{"formula": "interstitial H in non-crystalline In2O3", "case": "sample #1, 180 atoms", "xc": "r2SCAN + transition-state theory", "remark": "a learned potential made the glass; not checked against measurements", "proton/deuteron diffusivity ratio (100 °C)": 3.0, "proton/deuteron diffusivity ratio (200 °C)": 2.5, "proton/deuteron diffusivity ratio (300 °C)": 2.1, "proton/deuteron diffusivity ratio (400 °C)": 1.8}
{"formula": "gaseous [AlI3]2", "case": "name: aluminium triiodide dimer", "xc": "ωB97M-V without VV10//ωB97X-D3(BJ)", "molecular dipole moment [D]": 0.89}